First-principles data

crystal, symmetry, system, theory, remark, result, experiment
tetragonal ZrGeSi2O8, #82, +0.75% biaxial strain in the (001) plane, SevenNet-0+D3(BJ) (machine-learned potential), -, "energy relative to the unstrained cell 1.307 meV/atom; mean in-plane stress, positive in tension 2.979 GPa", -
tetragonal Ni2O2Se, #109, at 4.5 GPa, rSCAN, -, magnetic moment 0.47 μB/atom, -
tetragonal SrTi2HfO6, #123, -, MACE-MPA-0 (machine-learned potential), -, volume 11.8 Å³/atom, -
Au, -, -, PBE, -, bulk modulus 139 GPa, bulk modulus 180 GPa (fcc)
trigonal TiSnS4, #164, at 2 GPa, PBE+D3(BJ), -, lattice constant a 3.503 Å; lattice constant c 10.97 Å; density 4.197 g/cm³; mean distance to the nearest neighbour 2.485 Å; shortest distance from Sn to its first shell of neighbours 2.532 Å; longest distance from Sn to its first shell of neighbours 2.532 Å, -
hexagonal Nb4P2O, #187, -, PBEsol, -, volume 15.4 Å³/atom, -
hexagonal RhCo, #187, -, PBE, -, magnetic moment 1.22 μB/atom, -
2H-SnS2, -, -, PBE+D3(BJ), -, volume 22.5 Å³/atom, -
trigonal ZrSiCSn, #156, -, PET-MAD-S 1.6 (machine-learned potential), without LO-TO splitting, highest zone-center phonon 894 cm-1, -
hexagonal ScGaO3, #185, -, r2SCAN, -, lattice constant a 5.719 Å; lattice constant c 11.51 Å; density 4.972 g/cm³; mean distance to the nearest neighbour 1.959 Å, -
In8PAs7, R3, -, PBE, -, formation energy -0.13 eV/atom, -
trigonal Pd3CuSn4, #164, -, PBE, -, calculated band gap 0.00 eV, -
MoWO6, P4/mmm, "+1.5% biaxial strain in the (001) plane, other dimensions held", PET-OMat-S (machine-learned potential), -, lowest optical phonon at the zone centre (negative if imaginary) -345.6 cm⁻¹, -
monoclinic SnGeSi6, #6, +0.75% uniaxial strain along [010], PBEsol, -, "energy relative to the unstrained cell 0.518 meV/atom; uniaxial stress, positive in tension 1.016 GPa", -
monoclinic NbPt2Se6, #12, -, r²SCAN+rVV10, -, density of states within about 0.2 eV of the Fermi level 0.570 states/eV per atom, -
monoclinic SnSi5, #12, "+3% biaxial strain in the (100) plane, other dimensions held", GFN1-xTB (tight binding), -, "energy relative to the unstrained cell 21.94 meV/atom; mean in-plane stress, positive in tension 4.578 GPa", -